Calculated properties

InAl2GaP3Sb in P1 | vdW-DF-cx (remark: doubtful: it includes the strain energy of another functional's geometry) | enthalpy of formation: -0.31 eV per atom
Ga2PN in Ima2, Ima2 order | GGA-PBEsol | enthalpy of formation: -0.25 eV per atom
Au in Fm-3m | r²SCAN | elastic stiffness c44: 26.54 GPa [lab value: C44 = 42 GPa (fcc, 298 K)]
Fe3CrMn2O8 in R-3m | PBE+U | magnetic moment per atom: 0.57 μB/atom [lab value: MnFe1.5Cr0.5O4 (alloy, spinel, Fd-3m): saturation moment per atom = 0.247 μB]
SnTe, freestanding sheet | HSE | CBM depth below vacuum: 3.96 eV
In6AlN7 in C2/m | GGA-PBEsol (remark: doubtful: the gap is so narrow that the bands may be crossed or inverted) | calculated bandgap: 0.09 eV
CrZnCu2O4 in C2221 | PBE+U | mean atomic volume: 13.9 Å³/atom
Fe2Mn in C2/m, -2.25% uniaxial strain along [100], other dimensions held | GGA-PBEsol (remark: doubtful) | avg. NN distance rNN: 2.404 Å | minimum first-shell coordination distance d_min of Mn: 2.415 Å | d_max from Mn to its first coordination shell: 2.449 Å
Zr5HfN6 in Pmmm | GGA-PBEsol | enthalpy of formation: -1.97 eV per atom
PbCuCoCr in F-43m | GGA-PBEsol | enthalpy of formation: 0.50 eV per atom
NaCl-type AgCl, -0.5% biaxial strain in the (001) plane | DFT-LDA | static dielectric constant ε0: 11.3 [lab value: unstrained AgCl (Fm-3m): static permittivity = 11.14 (290 K)]
Na3ClI2 in P-3m1, +1.5% biaxial strain in the (0001) plane | GGA-PBE | mean atomic volume: 31.1 Å³/atom